DFT results

According to SevenNet-0 (machine-learned potential), Cd on the Bi site (8-fold site) in MgLa$_3$Bi$_5$ [P6$_3$/mcm, hexagonal] (1/20 substitution) has a substitution energy of 0.3 eV.

According to r²SCAN, N substituting for O (4-fold site) in CaCu2O3 [Pmmn] (1 in 24) has a substitution energy of 4.1 eV.